Simulation summary

PBE0-D3(BJ)/SMD//B3LYP-D4 with 12 explicit outer waters gives the stepwise complex formation reaction [Ru(H2O)6]²⁺ + I⁻ ⇌ [RuI(H2O)5]⁺ + H2O in aqueous medium (remark: the same calculation in ωB97M-V/SMD missed its lab check; the method's mean absolute error on like measurements is 3.3 log units; a structure keeps a stray imaginary mode) a log K for binding at 25 °C of 1.7. PBE0-D3(BJ)/SMD//B3LYP-D4 with 12 explicit outer waters gives the aqueous equilibrium [Co(C5H7O2)(H2O)4]⁺ + C5H7O2⁻ ⇌ [Co(C5H7O2)2(H2O)2] + 2 H2O (ligand, in any protonation state: acetylacetonate) (remark: the same calculation in ωB97M-V/SMD missed its lab check; the method's mean absolute error on like measurements is 3.3 log units) a log K for binding at 25 °C of 9.1. ωB97M-V/SMD//B3LYP-D4 with no outer waters predicts that ligand substitution in water (C2O4²⁻ + [Ti(H2O)6]³⁺ ⇌ [Ti(C2O4)(H2O)4]⁺ + 2 H2O) (ligand, in any protonation state: oxalate) (remark: this method missed its lab check; the method's mean absolute error on like measurements is 9.3 log units) has a log K for binding at 25 °C of 23.9 and a standard Gibbs free energy of reaction at 25 °C of -136.2 kJ mol⁻¹. r2SCAN-D4/SMD//B3LYP-D4 with no outer waters gives the aqueous-phase ligand exchange equilibrium [Rh(NH3)4(H2O)2]³⁺ + NH3 ⇄ [Rh(NH3)5(H2O)]³⁺ + H2O (remark: the same calculation in ωB97M-V/SMD missed its lab check; the method's mean absolute error on like measurements is 10.1 log units) a log K for binding at 25 °C of 10.5. ωB97M-V/SMD//B3LYP-D4 with no outer waters gives the ligand exchange reaction [Ce(H2O)8]³⁺ + CHO2⁻ → [Ce(CHO2)(H2O)7]²⁺ + H2O in water (ligand, in any protonation state: formate) (remark: this method missed its lab check; the method's mean absolute error on like measurements is 9.3 log units) a log K for binding at 25 °C of 5.9 and a standard Gibbs free energy of reaction at 25 °C of -33.5 kJ mol⁻¹. ωB97M-V/SMD//B3LYP-D4 with no outer waters predicts that the aqueous reaction [Sc(H2O)7]3+ + C6H5O73- ⇄ [Sc(C6H5O7)(H2O)4] + 3 H2O (ligand, in any protonation state: citrate) (remark: this method missed its lab check; the method's mean absolute error on like measurements is 9.3 log units) has a log K for binding at 25 °C of 31.5 and a standard Gibbs free energy of reaction at 25 °C of -179.8 kJ mol⁻¹. ωB97M-V/SMD//B3LYP-D4 with 12 explicit outer waters gives the ligand exchange reaction [Ti(H2O)6]³⁺ + C2H3O2⁻ → [Ti(C2H3O2)(H2O)5]²⁺ + H2O in water (ligand, in any protonation state: acetate) (remark: this method missed its lab check; the method's mean absolute error on like measurements is 2.5 log units) a log K for binding at 25 °C of 4.3 and a standard Gibbs free energy of reaction at 25 °C of -24.7 kJ mol⁻¹. PBE0-D3(BJ)/SMD//B3LYP-D4 with no outer waters predicts that the reaction of aqueous Ag(C3H4N2)(OH) with C3H3N2⁻ to form Ag(C3H3N2)2⁻ and H2O (ligand, in any protonation state: imidazole) (remark: the same calculation in ωB97M-V/SMD missed its lab check; the method's mean absolute error on like measurements is 10.0 log units) has a log K for binding at 25 °C of 9.2.